We ran DFT-LDA on CN2TiV2 (P-3m1, #164) (with the lattice vectors of TiNb2CN2) and found that its N(E) within ~0.2 eV of EF is 0.797 states/eV per atom.
When SrCaN4 (C2) (+2% uniaxial strain along [010]) is calculated with HSE, the computed bandgap energy is 0.00 eV.
When AuPSr2 (R3m, #160) (with the lattice vectors of Ba2AuP) is calculated with HSE, the computed minimum direct band gap is 1.407 eV.
When As2SZr2 (I4/mmm, #139) is calculated with PET-MAD-S 1.6 (machine-learned potential) (remark: doubtful: the cell is unstable against strain in DFT), the stiffness matrix element C11 is 42.58 GPa, the stiffness matrix element C12 is 114.8 GPa, the stiffness matrix element C13 is 51.03 GPa, the stiffness matrix element C33 is 82.80 GPa and the stiffness matrix element C44 is 9.88 GPa.
We ran r²SCAN on Br6CsHgSc (P312, #149) (P = 1 GPa) (remark: without LO-TO splitting) and found that its ω_max(Γ) is 251 1/cm.
When AsP6Sb5 (P31m, #157) is calculated with r2SCAN+D4, the N(E) within ~0.4 eV of EF is 0.139 states/eV per atom and the enthalpy of mixing ΔH_mix from the P-3m1 end members AsP and SbP is 6.517 meV per atom.
When gallium sesquitelluride (Cc, #9) is calculated with HSE, the heat of formation is -0.42 eV/atom. Experimentally, Ga2Te3 (F-43m) has a formation enthalpy of -193 kJ/mol (298 K, calorimetry).
We ran PET-OMAD-S (machine-learned potential) on Au3InSnBi (R3) (+1.8% shear strain between [11-20] and [1-100]) (remark: without LO-TO splitting) and found that its ω_max(Γ) is 154 1/cm.
When HfNbCS (P-6m2) is calculated with GGA-PBEsol, the stiffness matrix element C33 is 355.9 GPa, the stiffness matrix element C44 is 156.5 GPa, the isotropic Poisson ratio (VRH) is 0.238, the longitudinal wave velocity of the polycrystalline aggregate is 6.311 km/s, the isotropic aggregate VS is 3.699 km/s and the Debye temperature from elastic constants is 508.1 K.
When CaIn3Zn (I4mm, #107) is calculated with r²SCAN, the N(E) within ~0.2 eV of EF is 0.206 states/eV per atom, the polarization-averaged intraband plasma energy is 4.895 eV, the basal-plane Drude plasma energy ħω_p is 5.671 eV, the intraband plasma frequency ωp (E ∥ c) is 2.748 eV, the directionally averaged resistivity–mean free path product is 22.77 10⁻¹⁶ Ω m² and the ab-plane ρ × λ is 17.29 10⁻¹⁶ Ω m².
When AsB4N2P (Pm, #6) (P = 1.5 GPa) is calculated with mTASK, the N(E) within ~0.2 eV of EF is 0.011 states/eV per atom.
When CaGaIr2Y (Imm2, #44) (+3% shear deformation between [001] and [100]) is calculated with r²SCAN (remark: without LO-TO splitting), the ω_max(Γ) is 232 1/cm.
When Nb3Ta2W (Cm, #8) is calculated with r²SCAN, the mean bond length at the Ta site for 8-fold coordination is 2.842 Å and the mean bond length at the Nb site for 8-fold coordination is 2.850 Å.
When IrMo2Rh (Pmmm, #47) is calculated with HSE (remark: doubtful: it includes the strain energy of another functional's geometry), the heat of formation is -0.29 eV/atom.
When Br2HfI4Ru (C2/m, #12) is calculated with rVV10, the K0 is 17 GPa.
When CaO2Zn (I41/amd, #141) is calculated with GGA-PBEsol, the G_VRH is 62.15 GPa, the aggregate Young's modulus Y (VRH) is 161.3 GPa, the stiffness matrix element C11 is 200.3 GPa, the stiffness matrix element C12 is 56.61 GPa and the stiffness matrix element C13 is 106.3 GPa.